Calculated properties

Task: estimate the EAM (force field) result for PtAu₂ (C2/m, #12) (uniaxially strained by +1.2% along [100]) (remark: without LO-TO splitting).
Answer: highest phonon wavenumber at q = 0 (without LO–TO splitting) 139 cm⁻¹

Q: What does BEEF-vdW give for V₃In (Pm3̄n, #223)?
A: The computed electronic band gap is 0.0 eV.
Experiment gives it a band gap of 0 eV (A15, a metal, no gap).

Task: estimate the HSE06 hybrid DFT result for Cs₂VMnF₆ (Fm3̄m, #225) (with the lattice vectors of Rb₂VMnF₆).
Answer: magnetic moment 0.2 Bohr magnetons per atom

Task: estimate the PET-MAD-S 1.6+D3(BJ) (machine-learned potential) result for CdHgZn₂S₄ (R3m, #160).
Answer: lowest optical phonon frequency at Γ (imaginary shown as negative) 21.99 cm⁻¹, Tr(κL)/3 at 300 K 1.230 W/(m·K), lattice thermal conductivity perpendicular to the c axis at 300 K 1.653 W/(m·K), c-axis phonon thermal conductivity κph at T = 300 K 0.385 W/(m·K) and average lattice thermal conductivity of the isotopically pure crystal at 300 K 1.254 W/(m·K)